First-principles data

Si_3≡Si• defect near the interface of SiO2 on Si-strained Si0.75Ge0.25(001), 0.8 Å into the Si0.75Ge0.25 from interface 2 | HISS (remark: one site in one model; shallow levels aren't counted) | stable charge state q at E_F = E_V (Si0.75Ge0.25) 0.00 e | most stable defect charge when the Fermi energy is at the bottom of the Si0.75Ge0.25 conduction band -1 e
CH2OH* → CH2* + OH* on Ru(10-15) | rev-vdW-DF2 (remark: this method missed its lab check) | forward barrier E_a,fwd, referenced to the adsorbed reactant 0.55 eV
zinc-blende GaAs, As_i center, in its lowest form at each charge | DFT-HSE06 | Fermi level above E_V at which the stable charge state changes between 0 and -1, for a hydrostatic volume change of -1.5% 0.916 eV | Fermi level above E_V at which the stable charge state changes between 0 and -1, for the lowest-energy defect orientation at -1% strain under uniaxial stress along [110] 0.870 eV
gas-phase reaction ZnBr → Zn + Br | a collision-limit estimate on CCSD(T)//PBE0-D3(BJ) (remark: not checked against measurements) | maximum possible log10 k∞ at 200 °C, k∞ in s⁻¹ -3.1 | maximum possible log10 k∞ at 300 °C, k∞ in s⁻¹ -0.2 | maximum possible log10 k∞ at 400 °C, k∞ in s⁻¹ 1.9
antipolar Pbca phase of ZrO2 with 3.12% of the cations replaced by La, another 3.12% by Gd and 1.56% of the O atoms removed for charge compensation, stress-free, one quasi-random Zr30LaGdO63 cell | HSE06 on r2SCAN+rVV10 geometries (remark: not checked against measurements; 4f levels left out) | calculated energy gap (counting any defect levels) 5.05 eV
ZrCuSiP (P4/nmm), r2SCAN structure | DFT-PBEsol | average Fermi velocity 6.47 ×10⁵ m/s
isolated slab with 2 metal-atom layers built from bulk P21/c ZrO2 in the (-111) orientation, in-plane lattice relaxed, with areas as cut, bare | r2SCAN+rVV10 (remark: not checked against measurements) | average surface M–O_2c bond length 1.97 Å | Bader partial charge averaged over surface oxygen atoms bridging 2 cations -1.21 e | average surface M–O_3c bond length 2.13 Å | Bader partial charge averaged over surface oxygen atoms bridging 3 cations -1.33 e | average surface M–O_4c bond length 2.18 Å | Bader partial charge averaged over surface oxygen atoms bridging 4 cations -1.36 e
polar orthorhombic (Pca21) Hf0.5Zr0.5O2 with Y on 6.25% of the cation sites, Ge on 3.12% of the cation sites and compensating vacancies on 1.56% of the O sites, stress-free, one quasi-random Zr15Hf14Y2GeO63 cell, uniform polarization reversal through the tetragonal structure | DFT (LDA) (remark: the same calculation in r2SCAN+rVV10 missed its lab check; real films switch at far lower fields) | forward-switching intrinsic E_c, from the steepest gradient of the energy–polarization path 10.0 MV/cm | homogeneous-switching coercive field from the path's steepest slope, backward 7.0 MV/cm
amorphous phase of InGaZnO4 (270 K/ps quench), O atom (bonded to 1 Ga and 2 Zn; 3.68 Å from the defect) at interstitial H (charge -1; as H on metal; nearest metals Ga at 1.7 Å, Zn at 1.8 Å, Zn at 2.6 Å, In at 3.0 Å and Ga at 3.1 Å) | LAK on r2SCAN geometries (remark: such values missed their lab check; a learned potential made the glass; usually not the lowest form at this charge; the sign means little, as η is near 1) | C_Q(¹⁷O) 4.40 MHz
SnP3 (R-3m), r2SCAN structure | LAK | Sharvin conductance per unit area through the (0001) plane 0.334 ×10¹⁵ S/m² | Sharvin conductance per unit area through the (10-10) plane 0.231 ×10¹⁵ S/m² | Sharvin conductance per unit area through the (11-20) plane 0.236 ×10¹⁵ S/m² | Sharvin conductance per unit area through the (10-11) plane 0.261 ×10¹⁵ S/m²
alpha-Al2O3 (R-3c), vanadium at the aluminum position, charge -1, 3 unpaired electrons, no free-carrier scattering, 1e20 defects/cm³, averaged over directions | r2SCAN + T-matrix and Boltzmann transport (remark: this method missed its lab check on dopants that give free carriers; the defect's scattering is probably a little low; leaves out scattering by the defect's spin or reorientation) | lattice thermal conductivity κ_L at 300 K for a boundary mean free path of 20 nm 11.9 W/(m K) | lattice thermal conductivity κ_L at 300 K for a boundary mean free path of 100 nm 19.6 W/(m K) | lattice thermal conductivity κ_L at 300 K for a boundary mean free path of 1000 nm 29.0 W/(m K)
NiAl (Pm-3m), F_i center, most stable site, F next to 2 Al and 2 Ni, F taken from F2 gas | PBEsol on rescaled r2SCAN geometries (remark: not checked against measurements) | solution energy without ZPE correction 0.24 eV | zero-point-corrected dissolution energy (zero-point term from r²SCAN) 0.27 eV